First-principles data

Q: What does PET-OMat-S (machine-learned potential) give for Ga3AlN4 (space group P-43m) (+2% biaxial strain in the (110) plane)?
A: The volume per atom is 11.8 Å³ per atom.

Task: estimate the HSE06@PBE result for Cs2LiSbI6 (space group Fm-3m) (biaxial ε∥ = -0.75%, (001) plane).
Answer: theoretical direct band gap 2.832 eV